[PBE] trigonal CN₅TaV₅ (space group P3m1) (remark: doubtful: it includes the strain energy of another functional's geometry): enthalpy of formation = -0.9 eV atom⁻¹
[MACE-MPA-0 (machine-learned potential)] rhombohedral CrN₄Nb₂Ta (space group R-3m): enthalpy of formation = -0.8 eV atom⁻¹
[MACE-MPA-0 (machine-learned potential)] Cd2Zn3SeTe4 (space group R3m): enthalpy of formation = -0.5 eV atom⁻¹
[PBEsol] cassiterite (O₂Sn): enthalpy of formation = -1.8 eV atom⁻¹; vs experiment: formation enthalpy -580.7 kJ/mol (tetragonal, 298 K)
[PET-OMat-S (machine-learned potential)] TiNbRuCo (space group P4mm): enthalpy of formation = -0.3 eV atom⁻¹
[PBEsol] orthorhombic CdIn₈Ni (space group C222): enthalpy of formation = 0.0 eV atom⁻¹
[PBE] orthorhombic C₂Ge₄Si₃Sn₃ (space group Pmm2) (remark: doubtful: it includes the strain energy of another functional's geometry): enthalpy of formation = 0.4 eV atom⁻¹
[LDA] rhombohedral CaPbSe₂ (space group R-3m): enthalpy of formation = -1.4 eV atom⁻¹
[PBE] SiSeBr2 (space group C2/m) (remark: doubtful: it includes the strain energy of another functional's geometry): enthalpy of formation = -0.1 eV atom⁻¹
[PBEsol] trigonal Al₂As₃Ga₄P₃ (space group P3m1) (remark: doubtful: it includes the strain energy of another functional's geometry): enthalpy of formation = -0.4 eV atom⁻¹
[PBE] orthorhombic Al₃AsGa₂Sb₄ (space group Imm2): enthalpy of formation = -0.2 eV atom⁻¹
[r2SCAN] NaBiTe2 (space group R-3m): enthalpy of formation = -0.6 eV atom⁻¹
[PBE] Ga2CS (space group R3m): enthalpy of formation = -0.1 eV atom⁻¹
[LDA] ZnSnO2 (space group P4mm): enthalpy of formation = -1.4 eV atom⁻¹
[SevenNet-0 (machine-learned potential)] CuAlF4 (space group R-3m): enthalpy of formation = -2.3 eV atom⁻¹
[LAK] trigonal HfN₂Ru (space group P-3m1) (remark: doubtful: it includes the strain energy of another functional's geometry): enthalpy of formation = -0.4 eV atom⁻¹